rhombohedral dibismuth triselenide (R-3m, No. 166), Siᵢ center / DD-RSH-CAM / nearest-neighbor Si-Se distance (charge state +4) 2.26 angstrom / nearest-neighbor Si-Se distance (charge state +2) 2.31 angstrom